gas-phase reaction TeH(OH) → Te + H2O | transition-state theory on r²SCAN-D4//PBE0-D3(BJ) (remark: not checked against measurements; the products need a change of spin) | base-10 logarithm of the high-pressure limiting rate constant (in s⁻¹) at 200 °C: -4.7 | base-10 logarithm of the high-pressure limiting rate constant (in s⁻¹) at 300 °C: -1.6 | base-10 logarithm of the high-pressure limiting rate constant (in s⁻¹) at 400 °C: 0.6
gas-phase dissociative electron attachment e⁻ + Nb(NtBu)Cl3 → NbCl3⁻ + NtBu | B2GP-PLYP-D3(BJ)//ωB97X-D3(BJ) (remark: not checked against measurements) | 0 K thermochemical limit for the reaction: 4.08 eV
Ru [P63/mmc], (0001) surface, unreconstructed | LDA on rescaled PBEsol geometries (remark: not checked against measurements) | specific surface energy: 3.19 J/m²
reaction RhBr(CO)₂(g) + e⁻ → RhBr(CO)⁺(g) + CO(g) + 2e⁻ | ωB97M-V//ωB97X-D3(BJ) (remark: not checked against measurements) | 0 K thermochemical limit for the reaction: 10.57 eV
adsorbed CH₃C(CH₃)O on Si–Ti-terminated C54-TiSi₂(131) (lattice constants ordered a < b < c) | detailed balance with unit sticking on optB88-vdW//rev-vdW-DF2 (remark: the same calculation in rev-vdW-DF2 missed its lab check on binding energies) | base-10 logarithm of the desorption rate constant in s⁻¹ at 200 °C: -3.2 | base-10 logarithm of the desorption rate constant in s⁻¹ at 300 °C: 0.6 | base-10 logarithm of the desorption rate constant in s⁻¹ at 400 °C: 3.2
gaseous GaMe2Br⁺, doublet, cation of: bromodimethylgallium | ωB97X-D3(BJ) | shortest distance from the central gallium atom to a ligand carbon atom: 1.933 Å | longest Ga–C distance from the central atom to a ligand: 2.300 Å | r(Ga-Br): 2.199 Å | θ_min(Br–Ga–C): 102 ° | largest Br–Ga–C bond angle: 152 ° | angle subtended at Ga by two C atoms: 106 °
gas-phase dissociative ionization e⁻ + Hthd → (CH3)3CC(O)CHC(OH)C(CH2)(CH3)2⁺ (rearranged) + H + 2 e⁻, parent molecule: 2,2,6,6-tetramethyl-3,5-heptanedione (enol) | PBE0-D3(BJ)//ωB97X-D3(BJ) | 0 K thermochemical limit for the reaction: 9.36 eV
molybdenite (molybdenum disulfide) [P6₃/mmc, No. 194], point defect Hᵢ, 2H polytype, lattice parameters from experiment, C3v defect in the +1 charge state | GGA-PBEsol | H-S bond distance at the defect site: 1.390 Å
anatase titanium dioxide [I4₁/amd, No. 141], point defect V_Ti, most stable configuration of each charge state | HSE (remark: a doubtful state; not checked against measurements) | relaxation volume of the defect with charge 0: 8.2 Å3
the gas-phase addition VOCl3 + H2O → V(OH)2Cl3 | transition-state theory with Eckart tunneling on CCSD(T)//ωB97X-D3(BJ) (remark: not checked against measurements; may be far slower at low pressure; its basis overbinds saddles with such heavy atoms, so the barrier is probably too low) | log10 k at 100 °C (high-pressure limit, k in cm³ molecule⁻¹ s⁻¹): -33.6 | log10 k at 200 °C (high-pressure limit, k in cm³ molecule⁻¹ s⁻¹): -29.5 | log10 k at 300 °C (high-pressure limit, k in cm³ molecule⁻¹ s⁻¹): -26.7 | log10 k at 400 °C (high-pressure limit, k in cm³ molecule⁻¹ s⁻¹): -24.7
InGaZnO₄ quenched into the amorphous state at 3 K ps⁻¹, O atom (neighbours Ga at 1.92 Å (which has 4 O), Zn at 1.94 Å (4 O), Ga at 2.00 Å (4 O), Ga at 2.18 Å (5 O); 2.53 Å from the defect) at interstitial H (charge 0; as H on metal; nearest metals Zn at 1.8 Å, Zn at 2.1 Å, In at 2.6 Å, Zn at 2.8 Å and In at 3.1 Å) | r²SCAN (remark: a learned potential made the glass; the structure isn't a minimum in HSE06; this form is never the stable one in HSE06) | local s spin magnetization inside the PAW sphere: 0.002 electrons | n_p↑ − n_p↓ within the atomic PAW sphere: 0.050 electrons
first transition state in the aqueous cleavage of the Si-N bond of Si(OH)3-NH2 (a cluster model of silicon nitride) by water (helped by NH4⁺), 3 further explicit waters, etchant at 1 mol/L, associative path; at this point: Si-O forms and H transfer | ωB97M-V/SMD//B3LYP-D4 | WBI(Si–N_leaving): 0.44 | IAO-derived charge of the silicon center: 1.85 e | partial charge on the leaving nitrogen from intrinsic atomic orbital analysis: -0.77 e | bond order (Wiberg) of the nascent Si–O bond: 0.35